Computed values

| Compound | Case | Functional | Remark | Result |
|---|---|---|---|---|
| α-Al2O3 | Ta at an interstitial site (Ta_i), charge +1, spin 1, about S6 symmetry, nucleus: Al with 6 O at 1.83 to 1.98 Å, 3.69 Å from the atom with the most spin, mean of 6 alike | HSE06 hybrid DFT | the sign means little, as η is near 1 | ²⁷Al nuclear quadrupole coupling constant (NQCC) 3.21 MHz; η_Q 0.96 |
| w-AlN | substitutional Ru on the Al site (RuAl), charge +2, spin 1/2, about Cs symmetry, nucleus: Al with 4 N at 1.87 to 1.96 Å, 3.2 Å from the atom with the most spin | PBEsol on HSE06 geometries | - | ²⁷Al nuclear quadrupole coupling constant (NQCC) 6.76 MHz; integrated spin magnetization in the atom's Voronoi volume 0.009 electrons |